Calculated properties

| formula | symmetry | system | method | remark | result |
|---|---|---|---|---|---|
| amorphous phase of InGaZnO4 (270 K/ps quench) | - | O atom (bonded to 2 In and 2 Zn; 2.86 Å from the defect) at an O vacancy holding two H (charge 0; as two H on metals; the missing O was bonded to 2 Ga and 1 Zn; nearest metals Zn at 1.8 Å, Ga at 2.0 Å, Ga at 2.2 Å, In at 3.6 Å and Zn at 3.7 Å) | HSE06 on r2SCAN geometries | such values missed their lab check; a learned potential made the glass; includes a lasting rearrangement of the glass | quadrupole coupling C_Q of ¹⁷O -2.88 MHz |
| an isolated pair of neutral Ne and Lu atoms | - | lowest electronic state found, relative to the separate atoms | scalar-relativistic Hartree-Fock | not checked against measurements | interaction energy (2 Å apart) 1.512 eV; interaction energy (2.2 Å apart) 0.896 eV; interaction energy (2.4 Å apart) 0.603 eV; interaction energy (2.6 Å apart) 0.401 eV; interaction energy (2.8 Å apart) 0.264 eV; interaction energy (3 Å apart) 0.171 eV |
| interstitial C at the metastable form of the coincidence interface of Si-terminated NiSi2(111) with N-terminated TiN(111) | - | most stable interstitial site, one solute atom per 0.88 nm², matched at 7:12 surface cells, rotated by 10.9°, TiN strained by -2.8% and -2.8% | DFT (r2SCAN) | not checked against measurements; an idealized interface, with no sites tried inside the TiN; the clean interface may be only metastable | segregation energy from an interstitial site in bulk NiSi2 (negative if bound) -2.33 eV |
| CF2 adsorbed on bare TiN(111), ending in Ti | - | coverage 1.08 per nm², intact | r2SCAN+rVV10 | the slab's magnetism is unchecked; the slab's magnetism is probably much exaggerated; at best metastable, as a reacted form is lower in r2SCAN+rVV10 | net Bader charge on the adsorbate -1.25 e; work function change on adsorption -0.03 eV; magnitude of the adsorbate's Hirshfeld spin moment 0.14 μB |
| solid In2(CH2SiMe3)4(OSiMe3)2 (CH2SiMe3 has SMILES C[Si](C)(C)[CH2-]) | - | molecular crystal, space group P-1, 2 formula units per primitive cell | rev-vdW-DF2 | - | density 1.303 g/cm³ |
| transition state in the aqueous cleavage of the Si-Si bond of Si(SiH3)2(OH)-SiH3 (a cluster model of silicon) by HCl | - | 3 further explicit waters, etchant at 1 mol/L, its parts already together, direct path with no adduct; at this point: Si-Cl forms, Si-Si breaks and 2 H transfers | B3LYP-D4/C-PCM | - | Si-Si distance (bond to the leaving group) 3.544 Å; magnitude of the imaginary frequency 63 cm-1; Si-Cl distance (forming bond) 2.122 Å; angle between the forming bond and the bond to the leaving group 167 degrees |
| ZrO2 (polar orthorhombic, Pca2_1) co-doped with La on 6.25% and Ti on 3.12% of cation sites, with charge-compensating vacancies on 1.56% of the O sublattice | - | stress-free, one quasi-random Zr29La2TiO63 cell, uniform polarization reversal through the tetragonal structure | r2SCAN+rVV10 | - | mean travel of the anions relative to the cations 0.518 Å; effective charge of an anion over its travel -1.97 e |
| antipolar orthorhombic (Pbca) HfO2 with Si on 6.25% of the cation sites, with the dopants filling adjacent cation planes in turn, normal to the polar phase's c axis | - | stress-free, Hf30Si2O64 cell | DFT-LDA | not checked against measurements | energy relative to the polar Pca21 phase 12.9 meV per formula unit |
| Si(100)-(2×1), with one H on each dimer atom | - | band of the antisymmetric deformation of CH3 bonded to C (2 modes per cell) at the reacting site after the step Si-H* + Hf(NEtMe)4 → Si-NEtMe* + HfH(NEtMe)3, 1.2 nm² cell | DFT (PBEsol) | the product may have lower forms | harmonic wavenumber (intensity-weighted mean) 1415 cm-1 |
| pristine Ru(0001) | - | reaction Ru(tmm)(CO)3 → C7H5O3Ru* + H* (by C-H scission; Ru(tmm)(CO)3 = tricarbonyl(trimethylenemethane)ruthenium) at a full inhibitor layer of pyridine (bound by pyridine → pyridine*; 2.5 per nm²), 1.57 nm² cell | r2SCAN+rVV10 | not checked against measurements; the inhibitors move aside, over an unknown barrier | reaction energy (from the separated reactants to the adsorbed products) -0.28 eV |
| fcc Cu(111) / 1 atomic plane of bcc W(110) / fcc Cu(111) junction | - | listed from the bottom up, matched at 9:7:9 surface cells, strained by up to 1.7%, each crystal's close-packed rows turned from the last one's by 7° then 7°, the two leads aligned | DFT (r2SCAN) | this method missed its lab check; an idealized interface | work of adhesion (between the W and the upper Cu) 4.16 J/m² |
| alpha-SnO | P4/nmm | Fe_Sn | hybrid DFT (HSE06) | - | distance from the Fe atom to its nearest neighbour, O (charge 0) 2.00 Å; displacement of the Fe atom from the lattice site (charge 0) 0.60 Å |
| gas-phase reaction ZrMeCl3 → ZrCl3 + Me | - | - | r2SCAN-D4//PBE0-D3(BJ) | not checked against measurements | bond dissociation enthalpy at 298 K 279.6 kJ/mol |
| Si in place of Ga at the 180° domain wall on (21-30) in wurtzite GaN | - | an IDB* with a kink every 2½ cells, whose step moves those kinks, charge +1, one defect per 87 Å² of wall | HSE06 on r2SCAN+rVV10 geometries | not checked against measurements; uncorrected for its images' field, which can attract the wall | binding energy to the wall (positive if they attract) 0.185 eV; size of its energy difference between the two domains 0.000 eV |
| amorphous In-Ga-Zn oxide (In:Ga:Zn = 2:1:1) | - | Zn atom (neighbours O at 1.96, 1.97, 2.00 and 2.04 Å; nearest metal Zn at 2.71 Å; 4.6 Å from the defect) at an O vacancy (charge +1; the missing O was bonded to 2 In and 1 Ga; nearest metals In at 1.9 Å, Ga at 2.2 Å, In at 2.2 Å, Zn at 3.8 Å and In at 3.9 Å) | HSE06 on r2SCAN geometries | not checked against measurements; a learned potential made the glass; the isotropic part lacks core polarization; this form is never the stable one in HSE06 | isotropic ⁶⁷Zn hyperfine coupling 5.1 MHz; principal ⁶⁷Zn hyperfine value (smallest in size) 4.6 MHz; principal ⁶⁷Zn hyperfine value (middle in size) 4.7 MHz; principal ⁶⁷Zn hyperfine value (largest in size) 6.0 MHz |
| cubic RuAl | Pm-3m | glide by [001] on the (100) slip plane | DFT (r2SCAN) | - | slip vector length 2.983 Å |